DFT results

Within HSE06, an O vacancy near the interface of amorphous HfO2 on amorphous In3GaZn2O8 (0.5 Å into the amorphous In3GaZn2O8 from interface 1, at a site bonded to 1 Ga + 1 Hf + 1 Zn) (remark: one site in one model; a metastable level; this method missed its lab check) is found to have a (+1/0) charge transition level above the VBM of amorphous In3GaZn2O8 of 1.15 eV, an E_CBM(a-In3GaZn2O8) − ε(+1/0) of 1.11 eV, a (+1/0) charge transition level above the VBM of amorphous HfO2 of 1.55 eV and an E_CBM(a-HfO2) − ε(+1/0) of 4.00 eV.